{"formula": "gas-phase reaction TaCl5 + H2O → TaCl4(OH) + HCl", "xc": "PBE0-D3(BJ)", "magnitude of the imaginary frequency at the transition state [cm⁻¹]": 512, "interatomic distance between oxygen and hydrogen in the transition state, for the bond that breaks [Å]": 1.416, "interatomic distance between tantalum and chlorine in the transition state, for the bond that breaks [Å]": 2.762, "R_TS(Cl-H) for bond formation [Å]": 1.417, "R_TS(Ta-O) for bond formation [Å]": 2.017}
{"formula": "CHNC adsorbed on Co(0001)", "xc": "rev-vdW-DF2", "remark": "this method missed its lab check", "formation energy relative to CH4(g), NH3(g) and H2(g) [eV]": 3.77}
{"formula": "pair of neutral Li and Xe atoms in vacuum", "case": "in the lowest electronic state located", "xc": "scalar-relativistic r2SCAN", "ε_HOMO(R = 0.35 Å) [eV]": -2.37, "ε_HOMO(R = 0.4 Å) [eV]": -2.41, "ε_HOMO(R = 0.45 Å) [eV]": -2.38, "ε_HOMO(R = 0.5 Å) [eV]": -2.27, "ε_HOMO(R = 0.6 Å) [eV]": -2.23, "ε_HOMO(R = 0.7 Å) [eV]": -2.21}
{"formula": "bare Mo(110) surface", "case": "ordered monolayer of the phosphonic acid C12H11O3P (R-PO(OH)2 → RPO3H* + ½ H2, R = biphenyl-4-yl), coverage 4.77 molecules nm⁻², 2 per surface cell", "xc": "rev-vdW-DF2", "remark": "this kind of calculation missed its lab check", "molecular layer thickness, taken as the vertical distance from the uncoated surface's top atom to the layer's top atom, H not counted [Å]": 11.6}
{"formula": "hydroxylated m-HfO2(-111) with terminal and bridging OH coverages of 2.3 and 2.3 nm⁻²", "case": "surface O atom (bonded to Hf, and to Hf of the adsorbate; 0.1 Å above the adsorbate-free surface's top heavy atom) beside the adsorbed product of the step O-H* + O-Hf(OH)3* → (O)2Hf(OH)2* + H2O (earlier: HfCl4 binds at O-H and loses Cl as HCl, then H2O replaces the grafted group's Cl with OH, releasing HCl (three times)), adsorption density 0.76 nm⁻²", "xc": "PBEsol ΔSCF on r2SCAN+rVV10 geometries", "remark": "its lab check passed, but had no case like this; the product may have lower forms", "O 1s XPS binding energy referred to the vacuum level of the surface before adsorption and calibrated to a single measured peak [eV]": 535.16, "ΔBE(O 1s) vs. the substrate peak [eV]": -0.19}
{"formula": "bimolecular gas-phase exchange GaF3 + Si2H6 → GaHF2 + SiH3SiH2F", "xc": "transition-state theory with Eckart tunneling on r2SCAN-D4//ωB97X-D3(BJ)", "remark": "not checked against measurements; overstated, as the saddle lies below the reactants", "log10 rate constant (cm3 molecule-1 s-1, 100 °C, high-P limit)": -13.8, "log10 rate constant (cm3 molecule-1 s-1, 200 °C, high-P limit)": -13.8, "log10 rate constant (cm3 molecule-1 s-1, 300 °C, high-P limit)": -13.8, "log10 rate constant (cm3 molecule-1 s-1, 400 °C, high-P limit)": -13.7}
{"formula": "beta-silicon nitride", "sg": "P63/m, hexagonal", "case": "complex formed by silicon-site carbon and silicon-site aluminum, charge 0, spin 1/2, about C1 symmetry, nucleus: Si with 4 N at 1.72 to 1.74 Å, 1.72 Å from the atom with the most spin, the higher in isotropic coupling's size of 2 such", "xc": "r2SCAN on HSE06 geometries", "remark": "the isotropic part lacks core polarization", "isotropic HFCC of ²⁹Si [MHz]": 31.2, "axial component b of the ²⁹Si hyperfine tensor (A∥ = a + 2b) [MHz]": 0.53}
{"formula": "the reaction Ir(CH2CHCHCH2)(Cp)* → Ir(Cp)* + CH2CHCHCH2* on Ir(211)", "xc": "optB88-vdW//rev-vdW-DF2", "remark": "the same calculation in rev-vdW-DF2 missed its lab check", "barrier height from the adsorbed reactant to the transition state [eV]": 0.17, "TS energy vs. gas-phase reactant [eV]": -4.12}
{"formula": "CH3CHNCH3 adsorbed on RhAl(110) exposing both Al and Rh atoms", "xc": "detailed balance with unit sticking on rev-vdW-DF2", "remark": "this method missed its lab check on binding energies", "log10 of the desorption rate constant in s⁻¹ at 200 °C": 6.8, "log10 of the desorption rate constant in s⁻¹ at 300 °C": 8.8, "log10 of the desorption rate constant in s⁻¹ at 400 °C": 10.1}
{"formula": "α-cristobalite SiO2 (101) with silanol number α_OH = 4.9 nm⁻² (single silanols)", "case": "Si atom (in C4H11NSi; bonded to N and 2 C, and to O of the surface) of the adsorbed product of the step O-SiMe2(NMe2)* + H → O-SiMe(NMe2)(CH2)* + H2 (earlier: SiMe2(NMe2)2 binds at O-H and loses NMe2 as HNMe2), adsorption density 0.61 nm⁻²", "xc": "r2SCAN ΔSCF on r2SCAN+rVV10 geometries", "remark": "not checked against measurements; the product may have lower forms", "Si 2p3/2 CLS w.r.t. Si coordinated to 2 N and 2 C in the free Me2Si(NMe2)2 molecule [eV]": 1.18, "initial-state part of the Si 2p3/2 shift (relative to Si bonded to 2 N and 2 C in gaseous SiMe2(NMe2)2) [eV]": 1.58, "final-state (screening) part of the Si 2p3/2 shift (relative to Si bonded to 2 N and 2 C in gaseous SiMe2(NMe2)2) [eV]": -0.40}
{"formula": "interstitial H in a-InGaZnO4 cooled at a rate of 3 K ps⁻¹", "case": "168-atom model no. 8", "xc": "HSE06 (relaxed in HSE06) + transition-state theory with r2SCAN prefactors", "remark": "a learned potential made the glass; the activation energy is too high, to judge by measurements", "log10(D [cm²/s]) (q = +1, T = 100 °C)": -19.0, "log10(D [cm²/s]) (q = +1, T = 200 °C)": -15.3, "log10(D [cm²/s]) (q = +1, T = 300 °C)": -13.0, "log10(D [cm²/s]) (q = +1, T = 400 °C)": -11.3}
{"formula": "gaseous RuO", "case": "name: ruthenium monoxide", "xc": "ωB97M-V//ωB97X-D3(BJ)", "remark": "not checked against measurements", "EA_vert [eV]": 1.31, "adiabatic electron affinity (AEA) [eV]": 1.32, "E(neutral) − E(anion) at the anion's equilibrium geometry [eV]": 1.32}
{"formula": "amorphous In-Ga-Zn oxide (In:Ga:Zn = 4:2:3)", "case": "In atom (bonded to 5 O; 3.62 Å from the defect) at interstitial H (charge +1; as a hydroxyl; nearest metals Zn at 2.5 Å, In at 2.6 Å, Ga at 2.6 Å, In at 3.3 Å and Ga at 3.4 Å)", "xc": "r²SCAN", "remark": "not checked against measurements; a learned potential made the glass; includes a lasting rearrangement of the glass; without the cell's charged background, about 0.2 eV higher per unit of positive charge; with the core hole its sign may differ", "initial-state contribution to the In 1s binding energy shift from the average over In atoms in the defect-free film [eV]": -0.27, "initial-state indium 1s core-electron binding energy minus that of the same atom without the defect [eV]": -0.01}
{"formula": "bond-breaking step that turns adsorbed Ti(NH2) into adsorbed Ti(NH) plus hydrogen adatom on N/Ti-terminated TiN(100)", "xc": "harmonic transition-state theory on r2SCAN+rVV10//rev-vdW-DF2", "remark": "the same calculation in rev-vdW-DF2 missed its lab check on barriers; the barrier may be too low, as DFT didn't follow the whole path", "log10 of the forward rate constant in s⁻¹ at 200 °C": 4.4, "log10 of the forward rate constant in s⁻¹ at 300 °C": 5.9, "log10 of the forward rate constant in s⁻¹ at 400 °C": 6.9, "log₁₀(k_−1/s⁻¹), reverse step, per site with θ = 1 for each reacting adsorbate, T = 300 °C": 9.1}
{"formula": "otherwise H-terminated Si(001)-(2×1)", "case": "reaction SiH2* → Si* + H2(g) (elimination from an adsorbed fragment; the group's H leaves with one of its own H atoms) bridging the two atoms of one dimer (Si and Si), A = 2.36 nm² per surface cell", "xc": "rev-vdW-DF2//r2SCAN+rVV10", "remark": "not checked against measurements", "energy change of reaction, final state = separated products [eV]": 1.45, "reaction energy to the adsorbed products, before desorption [eV]": 1.42, "E_des of the gaseous product [eV]": 0.04}
{"formula": "CH3CH(CH2)CH3 ligand loss from Al(CH3CH(CH2)CH3)F2* to give AlF2* and CH3CH(CH2)CH3* on aluminum-terminated γ-TiAl(110)", "xc": "harmonic transition-state theory on r2SCAN+rVV10//rev-vdW-DF2", "remark": "the same calculation in rev-vdW-DF2 missed its lab check on barriers; the slab's lower magnetic state isn't used", "log10 of the forward rate constant in s⁻¹ at 200 °C": 6.4, "log10 of the forward rate constant in s⁻¹ at 300 °C": 7.5, "log10 of the forward rate constant in s⁻¹ at 400 °C": 8.3, "log₁₀(k_−1/s⁻¹), reverse step, per site with θ = 1 for each reacting adsorbate, T = 300 °C": 12.6, "log10 of the reaction probability per incident gas molecule at 300 °C": 0.0}
{"formula": "elementary step CH2CHCCH* → CHCHCCH* + H* on Si-terminated MoSi2(10-11) (hexagonal phase)", "xc": "r2SCAN+rVV10//rev-vdW-DF2", "remark": "not checked against measurements", "reaction energy with each species adsorbed separately [eV]": 0.02}
{"formula": "free-standing Hf0.5Zr0.5O2 slab (parent phase: polar orthorhombic Pca21, orientation: (111), cation layers: 5)", "case": "polarization along the c axis, alternating Hf/Zr layers, per 45 Å² surface cell: 2 adsorbed H2O per side, 1 H⁺ moved from the positive to the negative side", "xc": "r2SCAN+rVV10", "remark": "not checked against measurements; sensitive to the arrangement of H; the k-mesh can miss a band edge", "ionization energy at the positive polar face [eV]": 6.26, "ionisation energy I of the surface with negative bound charge [eV]": 6.32, "electron affinity E_vac − E_C on the side with positive bound polarization charge [eV]": 1.71, "EA of the negatively polarized surface [eV]": 1.77, "theoretical bandgap (counting any surface states) [eV]": 4.6}
{"formula": "transition structure for formation of NbH(CH3)3Cl and SiH3SiH2Cl via gas-phase ligand exchange of Nb(CH3)3Cl2 with Si2H6", "case": "on the S = 0 spin surface", "xc": "ωB97X-D3(BJ)", "breaking Nb–Cl bond length [Å]": 2.57, "Mayer bond order of the scissile niobium–chlorine bond": 0.61, "breaking Si–H bond length [Å]": 1.63, "Mayer bond order of the scissile silicon–hydrogen bond": 0.41, "r(Nb–H) for the bond being formed [Å]": 1.82, "Mayer bond order of the incipient Nb···H bond": 0.47}
{"formula": "In-Ga-Zn oxide (amorphous, 3:1:2 metal atomic ratio)", "case": "In atom (neighbours O at 2.03, 2.10, 2.11 and 2.13 Å; nearest metal Zn at 2.99 Å; 2.29 Å from the defect) at an O vacancy (charge +1; the missing O was bonded to 3 In; nearest metals In at 2.1 Å, In at 2.3 Å, In at 3.0 Å, Zn at 3.4 Å and Zn at 3.4 Å)", "xc": "HSE06 on r2SCAN geometries", "remark": "not checked against measurements; a learned potential made the glass; it may ionize in a larger cell; this method's Ga and In couplings were 30 to 70% too small in two measured radicals; the isotropic part lacks core polarization; this form is never the stable one in HSE06", "¹¹⁵In Fermi contact hyperfine coupling [MHz]": 483, "smallest-magnitude principal value of the ¹¹⁵In hyperfine tensor [MHz]": 464, "principal value of A(¹¹⁵In) with the second-largest magnitude [MHz]": 469, "A_max(¹¹⁵In) (hyperfine principal value of largest magnitude) [MHz]": 514}
{"formula": "monoclinic zirconium oxide", "case": "complex formed by the oxygen vacancy and oxygen-site fluorine, charge 0, spin 1/2, on the O site with 4 Zr at a mean 2.21 Å and the O site with 3 Zr at a mean 2.09 Å, about C1 symmetry, nucleus: Zr with 7 O at 2.04 to 2.29 Å, 5.81 Å from the atom with the most spin", "xc": "HSE", "remark": "hardly checked against measurements for such a metal; much of the isotropic part may be the PAW potential's error; the isotropic part is numerically unsure by about 3 MHz; the orbital term is left out, and may be large; the isotropic part lacks core polarization", "isotropic hyperfine parameter a for zirconium-91 [MHz]": -8.76}
{"formula": "amorphous In-Ga oxide (In:Ga = 1:5)", "case": "O atom (bonded to 3 Ga; 3.92 Å from the defect) at interstitial H (charge +1; as a hydroxyl; nearest metals Ga at 2.4 Å, Ga at 2.5 Å, In at 2.7 Å, Ga at 2.8 Å and Ga at 3.0 Å)", "xc": "LAK on r2SCAN geometries", "remark": "such values missed their lab check; a learned potential made the glass", "¹⁷O quadrupole coupling constant (C_Q) [MHz]": 5.67}
{"formula": "clean Ru(0001) surface", "case": "H2 adsorbed on a full inhibitor layer of acetylacetone (enol) (bound by Hacac → C5H7O2* + ½ H2; 2.5 per nm²), A = 1.57 nm² per cell", "xc": "r2SCAN+rVV10", "remark": "the adsorbed molecule has a nearly broken bond", "shift in the slab cell's dipole moment caused by adsorption (positive end towards vacuum counted as positive) [e Å]": 0.01, "Δφ on adsorption [eV]": -0.02, "ZPE correction to the adsorption energy [eV]": 0.11, "entropy change upon adsorption within the harmonic approximation, T = 250 °C, p = 1 bar [J/(mol K)]": -116}
{"formula": "In-Ga-Zn oxide (amorphous, 2:1:3 metal atomic ratio)", "case": "Zn atom (bonded to 5 O; to 4 O without the defect; 3.22 Å from the defect) at an O vacancy holding one H (charge +1; as H on metal; the missing O was bonded to 2 In and 2 Zn; nearest metals In at 1.9 Å, Zn at 1.9 Å, In at 2.4 Å, Zn at 2.4 Å and Zn at 3.7 Å)", "xc": "LAK on r2SCAN geometries", "remark": "such values missed their lab check; a learned potential made the glass", "nuclear quadrupole coupling constant C_Q of ⁶⁷Zn [MHz]": -18.1}
{"formula": "In-Ga-Zn oxide (amorphous, 1:1:4 metal atomic ratio)", "case": "O atom (neighbours Zn at 1.92 Å (which has 4 O), Zn at 2.01 Å (4 O), In at 2.18 Å (4 O), In at 2.21 Å (6 O); 3.31 Å from the defect) at an O vacancy (charge +1; the missing O was bonded to 2 In and 2 Zn; nearest metals In at 1.7 Å, Zn at 2.0 Å, Zn at 2.3 Å, Ga at 3.0 Å and In at 3.1 Å)", "xc": "HSE06 on r2SCAN geometries", "remark": "not checked against measurements; a learned potential made the glass; this form is never the stable one in HSE06", "¹⁷O isotropic hyperfine coupling constant [MHz]": -42.4, "smallest-magnitude ¹⁷O A-tensor principal component [MHz]": -32.8, "principal value of A(¹⁷O) with the second-largest magnitude [MHz]": -32.9, "¹⁷O hyperfine coupling A_zz (largest-magnitude principal value) [MHz]": -61.5}
{"formula": "clean W(110) surface versus an a-SiO2 surface with 4.1 OH groups per nm²", "case": "initial uptake of trimethylaluminium after the inhibitor aniline (100 Pa; a layer with a one-molecule gap in each cell wherever it stays), precursor partial pressure 10 Pa", "xc": "transition-state theory on optB88-vdW//r2SCAN+rVV10 (no better than guessing on published processes)", "remark": "r2SCAN+rVV10 missed its lab check on sticking probabilities; first steps on ideal surfaces, not a film's selectivity; one patch of a glass that a learned potential made; the limits are for a further step that takes 1 s or no time; the slab has a lower form; this approach missed its lab check on selectivity; uptake on W(110) may be too high", "log10 uptake-rate ratio, W(110) over SiO2, at 350 °C (lower bound)": -1.2, "orders of magnitude by which uptake on W(110) is faster than on SiO2 at 350 °C, upper limit": 0.0}
{"formula": "the reaction AlH(CH3)2Cl* + TaCl4* → Al(CH3)2Cl* + TaHCl4* on Al-terminated Al3Ta(110)", "xc": "rev-vdW-DF2", "remark": "this method puts whole depositions too far uphill; the program warned about an electronic state", "reaction energy with each species adsorbed separately [eV]": 0.14}
{"formula": "reaction Ti(N(CH3)2)2(Cp)* → Ti(N(CH3)2)(Cp)* + N(CH3)2* on Si-terminated C49-TiSi2(021) (axes a < c < b)", "xc": "harmonic transition-state theory on rev-vdW-DF2", "remark": "this method missed its lab check on barriers; the saddle has no imaginary mode on a rigid slab", "log10 of the forward rate constant in s⁻¹ at 200 °C": 11.0, "log10 of the forward rate constant in s⁻¹ at 300 °C": 11.2, "log10 of the forward rate constant in s⁻¹ at 400 °C": 11.4, "log₁₀(k_−1/s⁻¹), reverse step, per site with θ = 1 for each reacting adsorbate, T = 300 °C": 3.5}
{"formula": "GaAs (gallium(III) arsenide)", "sg": "F-43m, cubic", "case": "coherent (111) twin boundary, rotation-type twin, normal tensile strain ε_⊥ = 3%, enthalpy at the fixed stress of that strain, twin-to-twin separation 34 Å", "xc": "HSE06 on r2SCAN geometries", "remark": "not checked against measurements", "theoretical E_g without the fault [eV]": 1.012}
{"formula": "Hf on free-standing graphene with a 21.8° tilt GB (5-7 defects)", "xc": "rev-vdW-DF2 on r2SCAN+rVV10 geometries", "remark": "not checked against measurements; assumes that the spin changes freely", "energy barrier for passing through the monolayer from the landing site [eV]": 4.24}
{"formula": "thermal atomic layer deposition of CoSi from Co(CO)3(NO) followed by SiH4 on the mixed Co/Si-terminated CoSi(100) surface", "case": "doses: 10 Pa for 2 s then 100 Pa for 10 s, with 5 s purges", "xc": "a mean-field microkinetic model on rev-vdW-DF2 (worse than guessing on published processes)", "remark": "this model missed its lab check; growth from the precursor alone may be false; the model has no sink for the precursor's carbon, so any that stays limits growth; saturation is unsure, as dense layers rebuild the surface; no growth of CoSi, with solid Si3N4 favoured; that may be false, as this functional puts deposition too far uphill", "net GPC (Co, 100 °C) [atoms/nm²]": 0.00, "net GPC (Si, 100 °C) [atoms/nm²]": 0.00}
{"formula": "InGaZnO4 (R3m) with Ge on 25% of the Zn sites (3.1×10²¹ cm⁻³)", "case": "crystal with Ga and Zn in separate layers, periodic array of neutral dopants, at the undoped r2SCAN lattice, no spin-orbit coupling", "xc": "HSE06 on r2SCAN geometries", "remark": "not checked against measurements", "band velocity at E_F normalised to the undoped value after correction for band folding by the dopant array": 1.16, "Fermi-surface spectral weight of the unfolded band [%]": 80, "Ge-projected weight of the band at E_F [%]": 8.5, "replaced-atom character of the undoped band at the Fermi surface [%]": 2.0}